DFT results

According to transition-state theory on PBEsol, an adsorbed Co monomer on Al(111) stretched biaxially by 1.5% (remark: not checked against measurements; the adatom is metastable, as it's lower once it enters or rearranges the surface; functionals disagree on its spin; the prefactor is assumed, and may be tenfold off) has a site-to-site jump frequency per path along the easiest direction at 25 °C of 41000 s⁻¹, a site-to-site jump frequency per path along the easiest direction at 100 °C of 2.3e+06 s⁻¹, a site-to-site jump frequency per path along the easiest direction at 250 °C of 2.4e+08 s⁻¹ and a site-to-site jump frequency per path along the easiest direction at 400 °C of 3.3e+09 s⁻¹. At the r²SCAN molecular dynamics level, one impact of a neutral 50 eV Ar atom on initially bare TiN(100), after adding 8.4 Cl per nm² (θin = 0°, aimed 0.1 Å from the topmost atom, here Cl, along a line 0.10 Å from Cl 2.2 Å above the top and 0.10 Å from Ti in the top level, surface at 0 K, depth below the host's top atom, negative if above) (remark: one trajectory, not a mean) shows a potential energy gained by the system at time 228.6 fs of 24.22 eV and a potential energy gained by the system at time 565.4 fs of 12.97 eV.